Computed values

At the G0W0@ωB97X-D3(BJ)//ωB97X-D3(BJ) level, gaseous FeCpH(CO)2 (name: dicarbonyl(cyclopentadienyl)hydridoiron) (remark: not checked against measurements) shows a binding energy of occupied level 1, counted from the highest, with levels of like energy grouped of 8.1 eV, a binding energy of occupied level 2, counted from the highest, with levels of like energy grouped of 8.2 eV, a binding energy of occupied level 3, counted from the highest, with levels of like energy grouped of 8.9 eV, a binding energy of occupied level 4, counted from the highest, with levels of like energy grouped of 9.8 eV, a binding energy of occupied level 5, counted from the highest, with levels of like energy grouped of 10.4 eV and a binding energy of occupied level 6, counted from the highest, with levels of like energy grouped of 13.5 eV. At the G0W0@ωB97X-D3(BJ)//ωB97X-D3(BJ) level, gaseous Si(SiH3)Cl3 (name: trichloro(silyl)silane) shows a binding energy of occupied level 1, counted from the highest, with levels of like energy grouped of 10.9 eV, a binding energy of occupied level 2, counted from the highest, with levels of like energy grouped of 11.9 eV, a binding energy of occupied level 3, counted from the highest, with levels of like energy grouped of 12.2 eV, a binding energy of occupied level 4, counted from the highest, with levels of like energy grouped of 12.9 eV, a binding energy of occupied level 5, counted from the highest, with levels of like energy grouped of 13.3 eV and a binding energy of occupied level 6, counted from the highest, with levels of like energy grouped of 13.9 eV. According to G0W0@ωB97X-D3(BJ)//ωB97X-D3(BJ), gaseous Rh(PF3) (name: (trifluorophosphine)rhodium) (remark: not checked against measurements) has a binding energy of occupied level 1, counted from the highest, with levels of like energy grouped of 7.8 eV, a binding energy of occupied level 2, counted from the highest, with levels of like energy grouped of 8.4 eV, a binding energy of occupied level 3, counted from the highest, with levels of like energy grouped of 9.0 eV, a binding energy of occupied level 4, counted from the highest, with levels of like energy grouped of 9.3 eV, a binding energy of occupied level 5, counted from the highest, with levels of like energy grouped of 9.8 eV and a binding energy of occupied level 6, counted from the highest, with levels of like energy grouped of 10.1 eV. At the G0W0@ωB97X-D3(BJ)//ωB97X-D3(BJ) level, gaseous Co(MeCp)(CO)2 (name: dicarbonyl(methylcyclopentadienyl)cobalt) (remark: not checked against measurements) shows a binding energy of occupied level 1, counted from the highest, with levels of like energy grouped of 7.3 eV, a binding energy of occupied level 2, counted from the highest, with levels of like energy grouped of 7.5 eV, a binding energy of occupied level 3, counted from the highest, with levels of like energy grouped of 8.3 eV, a binding energy of occupied level 4, counted from the highest, with levels of like energy grouped of 9.3 eV, a binding energy of occupied level 5, counted from the highest, with levels of like energy grouped of 9.5 eV and a binding energy of occupied level 6, counted from the highest, with levels of like energy grouped of 9.7 eV.